Simulation summary

Formula; Symmetry; Case; Theory; Remark; Highest Γ-point phonon frequency [cm-1]
TaNb3; Cmcm; -; GGA-PBEsol; without LO-TO splitting; 216
PbTe₃Zn₂; Imm2; with the lattice vectors of HgZn₂Te₃; r2SCAN meta-GGA; without LO-TO splitting; 209
PdPtSTe₃; P3m1; -; rVV10; without LO-TO splitting; 227
WRu3; Pm-3m; -; HSE03; without LO-TO splitting; 189